bare Mo(110) compared with AlN(0001) terminated on its top Al atoms by NH₂ (three sites in four) and NH₃ (one site in four), initial uptake of bis(cyclopentadienyl)dihydridomolybdenum with no inhibitor, precursor supplied at 10 Pa | transition-state theory on rev-vdW-DF2//r²SCAN+rVV10 (no better than guessing on published processes) (remark: this method missed its lab check on sticking probabilities; first steps on ideal surfaces, not a film's selectivity; this approach missed its lab check on selectivity; uptake on Mo(110) may be too high) | log10 of the uptake rate on Mo(110) over that on AlN (150 °C) 34.7 | log10 of the uptake rate on Mo(110) over that on AlN (250 °C) 28.9 | log10 of the uptake rate on Mo(110) over that on AlN (350 °C) 25.0